{"compound": "tetragonal Be5Te3Se2", "space_group": "I-4m2, no. 119", "method": "r²SCAN", "magnetic moment per atom [μB/atom]": 0.0}
{"compound": "Na2Ca2Bi3", "space_group": "I213", "method": "r²SCAN", "magnetic moment per atom [μB/atom]": 0.0}